Simulation summary

r2SCAN meta-GGA run on CsIS₂O [Cm] finished: one-third of the trace of the high-frequency dielectric tensor = 4.255, directionally averaged long-wavelength refractive index = 2.063